{"formula": "CoSnH6", "sg": "R-3", "xc": "N12", "DOS near E_F (about ±0.2 eV) [states/eV per atom]": 0.142}
{"formula": "orthorhombic Pb2ZnS2Se", "sg": "Cmc21", "case": "-1% isotropic strain within the (001) plane", "xc": "HSE06 hybrid DFT", "calculated E_g^dir [eV]": 2.228}
{"formula": "monoclinic Cd3Zn2Se3Te2", "sg": "Cm", "case": "uniaxially strained by -1.5% along [100]", "xc": "r2SCAN meta-GGA", "electron band mass [m₀]": 0.10}
{"formula": "hexagonal IrNi5", "sg": "P-62m", "case": "P = 4 GPa", "xc": "r2SCAN meta-GGA", "DOS near E_F (about ±0.2 eV) [states/eV per atom]": 1.192, "degree of spin polarisation around E_F [%]": -72.75, "maximum local spin moment [μB]": 0.848}